crystal; symmetry; theory; result
BiPd₂Hf; P4/mmm; r2SCAN; "C11 177 GPa; C12 119 GPa; C13 102 GPa; C33 120 GPa; C44 38.8 GPa; C66 48.6 GPa"
Al₂TaTi₅; Pbam; r2SCAN; "C11 234 GPa; C12 18.0 GPa; C13 102 GPa; C22 240 GPa; C23 106 GPa; C33 169 GPa"
ZnBa₃Si₃; Imm2; r2SCAN; "C44 23.4 GPa; C55 15.0 GPa; C66 35.3 GPa"
Zn₂Cu₂Ni₃; C2/m; r2SCAN; "C44 90.3 GPa; C55 53.6 GPa; C66 98.3 GPa; C15 -41.8 GPa; C25 2.8 GPa; C35 34.9 GPa"